First-principles data

When the band of the antisymmetric Mo-O stretch of O bonded to Mo (one mode per cell) at the reacting site after the step O-H* + MoO2Cl2 → O-MoO2Cl* + HCl on TiN(111), with a full layer of O in the places of the next N, and H on one O in three (0.9 nm² cell) is calculated with r2SCAN+rVV10 (remark: such values missed their lab check in r2SCAN+rVV10; an idealized termination; the product may have lower forms), the harmonic frequency is 952 cm-1 and the harmonic wavenumber with deuterium substituted for hydrogen is 942 cm-1.